DFT results

ZrRhIrCu (Pmmm) by DFT-r2SCAN => imaginary part of the interband dielectric function at 3 eV 26, imaginary part of the interband dielectric function at 5 eV 10
TiCoPtAl (F-43m) by DFT-r2SCAN => imaginary part of the interband dielectric function at 0.5 eV 0.08, imaginary part of the interband dielectric function at 0.75 eV 1.3, imaginary part of the interband dielectric function at 1 eV 17, imaginary part of the interband dielectric function at 1.25 eV 28, imaginary part of the interband dielectric function at 1.5 eV 14, imaginary part of the interband dielectric function at 2 eV 18
Rh3Ga (Pmmn) by DFT-r2SCAN => imaginary part of the interband dielectric function at 0.5 eV 87, imaginary part of the interband dielectric function at 0.75 eV 80, imaginary part of the interband dielectric function at 1 eV 70, imaginary part of the interband dielectric function at 1.25 eV 58, imaginary part of the interband dielectric function at 1.5 eV 44, imaginary part of the interband dielectric function at 2 eV 31
Sc3Zr3CuTe2 (P-62m) by DFT-r2SCAN => imaginary part of the interband dielectric function at 0.5 eV 22, imaginary part of the interband dielectric function at 0.75 eV 17, imaginary part of the interband dielectric function at 1 eV 25, imaginary part of the interband dielectric function at 1.25 eV 28, imaginary part of the interband dielectric function at 1.5 eV 31, imaginary part of the interband dielectric function at 2 eV 22
YbCuSb (P63/mmc) by DFT-r2SCAN => imaginary part of the interband dielectric function at 3 eV 12, imaginary part of the interband dielectric function at 5 eV 7.9
MnCo3 (Fm-3m) by DFT-r2SCAN => imaginary part of the interband dielectric function at 3 eV 11, imaginary part of the interband dielectric function at 5 eV 6.9
Ta4W3Cr (P4/mmm) by DFT-r2SCAN => imaginary part of the interband dielectric function at 3 eV 19, imaginary part of the interband dielectric function at 5 eV 21
Au4Ga2Sn (R-3m) by DFT-r2SCAN => imaginary part of the interband dielectric function at 3 eV 5.9, imaginary part of the interband dielectric function at 5 eV 3.5
full-Heusler ScCo2Ge by DFT-r2SCAN => imaginary part of the interband dielectric function at 3 eV 14, imaginary part of the interband dielectric function at 5 eV 15
Hf4AuPN2 (P-6m2) by DFT-r2SCAN => imaginary part of the interband dielectric function at 0.5 eV 47, imaginary part of the interband dielectric function at 0.75 eV 39, imaginary part of the interband dielectric function at 1 eV 39, imaginary part of the interband dielectric function at 1.25 eV 31, imaginary part of the interband dielectric function at 1.5 eV 30, imaginary part of the interband dielectric function at 2 eV 20
La4Pd12Ag (Im-3m) by DFT-r2SCAN => imaginary part of the interband dielectric function at 3 eV 18, imaginary part of the interband dielectric function at 5 eV 9.6
Ba3Au2Zn (P4/mmm) by DFT-r2SCAN => imaginary part of the interband dielectric function at 0.5 eV 46, imaginary part of the interband dielectric function at 0.75 eV 12, imaginary part of the interband dielectric function at 1 eV 9.1, imaginary part of the interband dielectric function at 1.25 eV 10, imaginary part of the interband dielectric function at 1.5 eV 10, imaginary part of the interband dielectric function at 2 eV 6.5
CaRhPtGa2 (I-4m2) by DFT-r2SCAN => imaginary part of the interband dielectric function at 3 eV 8.6, imaginary part of the interband dielectric function at 5 eV 4.8
ErZnGa (P63/mmc) by DFT-r2SCAN => imaginary part of the interband dielectric function at 3 eV 11, imaginary part of the interband dielectric function at 5 eV 10
NiRh4Ga5 (P4/mmm) by DFT-r2SCAN => imaginary part of the interband dielectric function at 0.5 eV 33, imaginary part of the interband dielectric function at 0.75 eV 37, imaginary part of the interband dielectric function at 1 eV 27, imaginary part of the interband dielectric function at 1.25 eV 22, imaginary part of the interband dielectric function at 1.5 eV 18, imaginary part of the interband dielectric function at 2 eV 14
CePtAl (Pnma) by DFT-r2SCAN => imaginary part of the interband dielectric function at 0.5 eV 69, imaginary part of the interband dielectric function at 0.75 eV 55, imaginary part of the interband dielectric function at 1 eV 43, imaginary part of the interband dielectric function at 1.25 eV 36, imaginary part of the interband dielectric function at 1.5 eV 24, imaginary part of the interband dielectric function at 2 eV 18